PuCd$_{2}$Cs$_{3}$Cl$_{9}$ in P$\bar{3}$m1, trigonal by r²SCAN+rVV10 => nearest neighbours (Cd–Cl) 2.62 Å, nearest neighbours (Pu–Cl) 2.75 Å, nearest neighbours (Cs–Cl) 3.71 Å
ZrMgLi$_{2}$Te$_{4}$ in P2/m, monoclinic by r²SCAN+rVV10 => nearest neighbours (Zr–Te) 2.91 Å, nearest neighbours (Mg–Te) 2.93 Å, nearest neighbours (Li–Te) 2.94 Å
AuAgSr$_{2}$Sb$_{2}$ in P$\bar{6}$m2, hexagonal by r²SCAN+rVV10 => nearest neighbours (Ag–Sb) 2.73 Å, nearest neighbours (Au–Sb) 2.73 Å, nearest neighbours (Sr–Au) 3.47 Å
UMgRbBr$_{6}$ in P$\bar{3}$1c, trigonal by r²SCAN+U => nearest neighbours (Mg–Br) 2.70 Å, nearest neighbours (U–Br) 2.93 Å, nearest neighbours (Rb–Br) 3.45 Å
RhCa$_{3}$Ba in Pmma, orthorhombic by r²SCAN => nearest neighbours (Ca–Rh) 2.78 Å, nearest neighbours (Ba–Ca) 4.05 Å
ZrPdAgZn in F-43m by r²SCAN => nearest neighbours (Pd–Zn) 2.80 Å, nearest neighbours (Zr–Ag) 2.80 Å, nearest neighbours (Zr–Pd) 2.80 Å
Sn$_{3}$AgY in Pbcm, orthorhombic by r²SCAN => nearest neighbours (Ag–Sn) 2.90 Å, nearest neighbours (Sn–Sn) 3.07 Å, nearest neighbours (Y–Sn) 3.15 Å
Zn$_{4}$LaSr in P6/mmm, hexagonal by r²SCAN => nearest neighbours (Zn–Zn) 2.67 Å, nearest neighbours (La–Zn) 3.16 Å, nearest neighbours (Sr–Zn) 3.46 Å